{"formula": "LaPtPb2Si", "sg": "I4mm, #107", "case": "+2.4% uniaxial strain along [110], other dimensions held", "xc": "HSE12", "calculated bandgap energy [eV]": 0.0}
{"formula": "Ga3AlSe2S2", "sg": "P3m1", "xc": "HSEsol", "calculated E_g (direct) [eV]": 2.460, "hole effective mass m_h* harmonically averaged over directions [m0]": 0.511}
{"formula": "Tl2MnSiS4", "sg": "I-42m, #121", "xc": "HSE06", "net magnetic moment μ [μB per atom]": 0.0}
{"formula": "Na2AgBiS4", "sg": "P-42c, #112", "case": "P-4 order with 67% unlike pairs", "xc": "GAM", "remark": "doubtful: the gap is so narrow that the bands may be inverted", "CBM effective mass [m0]": 0.70}
{"formula": "La3Y2LuO9", "sg": "P3m1, #156", "xc": "BEEF-vdW", "remark": "doubtful", "hole effective mass m_h* harmonically averaged over directions [m0]": 4.916}
{"formula": "SnBr2I2", "sg": "C2/c, #15", "case": "at 2 GPa", "xc": "r2SCAN", "calculated E_g (direct) [eV]": 2.218}
{"formula": "CoReS4", "sg": "Cmmm, #65", "xc": "AM05", "calculated bandgap energy [eV]": 0.0}
{"formula": "HfCuSi", "sg": "P6_3/mmc, #194", "xc": "OFR2", "mean atomic volume [Å³/atom]": 15}
{"formula": "C16H12O2S9", "sg": "P-1, #2", "xc": "PBEsol+D3(BJ)", "calculated E_g (direct) [eV]": 1.020}
{"formula": "ZnCdTe2", "sg": "P-4m2", "case": "+1.5% uniaxial strain along [110]", "xc": "r2SCAN", "cell length a [Å]": 4.483, "lattice constant c [Å]": 12.70, "density ρ [g/cm3]": 5.634, "average nearest-neighbor distance [Å]": 2.728, "distance from cadmium to the closest atom in its first coordination shell [Å]": 2.819, "distance from Cd to its farthest first-shell neighbor [Å]": 2.824}
{"formula": "Pt2GaSn", "sg": "Fdd2", "xc": "MACE-MPA-0 (machine-learned potential)", "formation energy from the elements [eV atom⁻¹]": -0.6}
{"formula": "Re3Ir", "sg": "Pm-3m, #221", "xc": "BEEF-vdW", "c44 [GPa]": 271.7, "Poisson's ratio (Hill)": 0.263, "polycrystalline P-wave velocity [km/s]": 5.498, "polycrystalline transverse sound velocity [km/s]": 3.117, "elastic Debye temperature θ_D [K]": 420.3}